Computed values

rhombohedral In₂GaAlSb₄ (R3m) by PET-OMAD-S+D3(BJ) (machine-learned potential) -> Voigt–Reuss–Hill shear modulus 22.05 GPa, Young's modulus (Voigt–Reuss–Hill average) 57.46 GPa, elastic modulus C11 81.65 GPa, elastic modulus C12 32.43 GPa, elastic modulus C13 29.39 GPa, elastic modulus C33 91.34 GPa
hexagonal Y₃RuPb₃Ge₂ (P6̄2m) by PET-MAD-S 1.6 (machine-learned potential) -> Voigt–Reuss–Hill shear modulus 26.53 GPa, Young's modulus (Voigt–Reuss–Hill average) 71.32 GPa, elastic modulus C11 104.8 GPa, elastic modulus C12 69.52 GPa, elastic modulus C13 51.39 GPa, elastic modulus C33 132.4 GPa
rhombohedral AuInSTe (R3m) by PET-OMat-S (machine-learned potential) -> Voigt–Reuss–Hill shear modulus 6.73 GPa, Young's modulus (Voigt–Reuss–Hill average) 19.24 GPa, elastic modulus C11 61.07 GPa, elastic modulus C12 50.50 GPa, elastic modulus C13 34.07 GPa, elastic modulus C33 59.16 GPa
hexagonal SrCoSb (P6₃/mmc) by GGA-PBEsol -> Voigt–Reuss–Hill shear modulus 27.20 GPa, Young's modulus (Voigt–Reuss–Hill average) 71.49 GPa, elastic modulus C11 127.1 GPa, elastic modulus C12 81.20 GPa, elastic modulus C13 34.43 GPa, elastic modulus C33 71.83 GPa